At the r²SCAN level, LaZnAlGaPb (space group P4mm, No. 99) (in the unit cell of LaZnAlGaGe) shows an electronic density of states near the Fermi level (within about 0.4 eV) of 0.417 states/eV per atom.
According to MVS, AgPSe (space group Pnma, No. 62) ((001) biaxial strain, ε = -1.6%) has an electronic density of states near the Fermi level (within about 0.4 eV) of 0.089 states/eV per atom.